First-principles data

* O vacancy decorated with NH near the interface of amorphous SiO2 on amorphous InGaZnO4, 3.3 Å into the amorphous InGaZnO4 from interface 1: HSE06 (remark: one site in one model; includes a wider rearrangement of the stack; a lower structure may be missing; not checked against measurements) BE w.r.t. free NH radical (EF at amorphous InGaZnO4 CB minimum, positive = bound) 3.40 eV
* O vacancy decorated with NH near the interface of amorphous Al2O3 on amorphous InGaZnO4, 5.1 Å into the amorphous Al2O3 from interface 1: HSE06 (remark: one site in one model; the passivant doesn't stay bonded at the defect; not checked against measurements) Eb (positive if bound) relative to an isolated NH radical at fixed charge +1 4.05 eV
* O vacancy decorated with NH near the interface of amorphous HfO2 on amorphous In2O3, 1.3 Å into the amorphous In2O3 from interface 1: r2SCAN (remark: one site in one model; a nearby site is lower; a lower state of another sort isn't counted; a lower structure may be missing; the passivant doesn't stay bonded at the defect; includes a wider rearrangement of the stack; not checked against measurements) binding energy with respect to a gas-phase NH radical (positive when bound) for EF at the valence band edge of amorphous In2O3 3.59 eV, BE vs. free NH radical (mid-gap EF in a-In2O3, positive = bound) 2.47 eV
* O vacancy decorated with NH near the interface of amorphous Al2O3 on amorphous InGa3Zn2O8, 0.3 Å into the amorphous InGa3Zn2O8 from interface 1: r2SCAN (remark: one site in one model; not checked against measurements) Eb (positive if bound) relative to an isolated NH radical at fixed charge 0 4.51 eV